K$_{2}$CdSnTe$_{4}$ in I$\bar{4}$2m by HSE06 → calculated band gap 1.5 eV
Pb$_{7}$BeTi$_{8}$O$_{24}$ in Pm by B3LYP → calculated band gap 3.9 eV
Cu19Sn16 in P1 by r2SCAN → compression modulus 94 GPa
Pd$_{15}$OsSe$_{32}$ in P$\bar{1}$ by r2SCAN → compression modulus 57 GPa
Y$_{7}$ZrSi$_{8}$O$_{28}$ in P1 by r2SCAN (remark: the magnetic order is undecided) → maximum atomic magnetic moment μ$_{max}$ 0.41 Bohr magnetons, magnetisation μ$_{0M}$ 0.02 T, E(lowest non-FM order) − E(FM) 0.0 meV per magnetic atom
Y$_{4}$O in C2/c, (112) facet by r²SCAN+rVV10 → surface energy 1.0 J/m^2
AgCd2AlO4 in Pmn21 by r2SCAN → atomic volume 14 Å3/atom
Bi$_{4}$Te$_{3}$Se$_{3}$ in R3m by HSE06 → calculated minimum direct band gap 0.48 eV, calculated electronic band gap E$_{g}$ with SOC included 0.25 eV
Ag7Cu(P2O7)4 in C2 by HSE06, on the structure from r²SCAN, of the electrons alone, at long wavelengths → index of refraction (n) 2.080, refractive index anisotropy (Δn) 0.694
YSb15Br48 in Cm, (20-1) surface by r²SCAN+rVV10 → surface energy 0.1 J/m^2
BaSrPrNbO$_{6}$ in P2$_{1}$ by r²SCAN+rVV10 → heat of formation -3.3 eV per atom
Ca$_{7}$Sn$_{16}$NbO$_{32}$ in Cm by r2SCAN → G 38 GPa, elastic modulus (E) 99 GPa
CuInOS in C2/m by r2SCAN → ρ$_{calc}$ 5.21 g/cm³, E$_{hull}$ (compound itself excluded from the hull) 80 meV/atom, cohesive energy (E$_{coh}$) 3.98 eV per atom, density of states at the Fermi level 0.08 per eV per atom
LaPdCd$_{2}$ in Cmcm by r2SCAN → G 28 GPa, elastic modulus (E) 74 GPa
Ta$_{2}$Au in P4$_{2}$/mnm, (310) facet by r2SCAN → surface energy 2.4 J/m^2
InGa3N4 in P-43m by r²SCANh → heat of formation -0.5 eV per atom
M-fergusonite SmTaO$_{4}$ by HSE06 (on a learned potential's structures, which DFT didn't relax again where its forces were small, with any size correction from that potential's own relaxations, and in HSE06's lattice) (remark: here with no correction for the supercell's size) → HSE06 migration energy for three-dimensional vacancy-mediated O diffusion 1.07 eV
Y$_{4}$GeS$_{3}$ in I4/mmm by r²SCAN+rVV10 → atomic volume 22 Å3/atom
spinel CdRh$_{2}$O$_{4}$ by r2SCAN → G 44 GPa, elastic modulus (E) 122 GPa
Rh$_{5}$Sn$_{3}$ in Pbam by r2SCAN → calculated band gap 0.0 eV
Cd$_{3}$ZnO$_{4}$ in Pmn2$_{1}$ by PBEsol-1/2 → direct–fundamental bandgap difference ΔE$_{g}$ (PBEsol-1/2) 0.00 eV
RbZnScTe$_{3}$ in Cmcm, V$_{Zn}^{0}$ by r²SCAN+rVV10 → net moment change per monovacancy (ΔM$_{vac}$) 0.00 Bohr magnetons
CuAl$_{8}$Si$_{7}$O$_{28}$ in P1 by r2SCAN (remark: the magnetic order is undecided) → maximum atomic magnetic moment μ$_{max}$ 1.10 Bohr magnetons, magnetisation μ$_{0M}$ 0.07 T, E(lowest non-FM order) − E(FM) 0.0 meV per magnetic atom
Fe$_{2}$CoGa in F$\bar{4}$3m, (110) facet by r2SCAN → O adsorption energy (r2SCAN) -0.76 eV, C adsorption energy (r2SCAN) 1.62 eV, difference in adsorption energies (C minus O) at the r²SCAN level 2.38 eV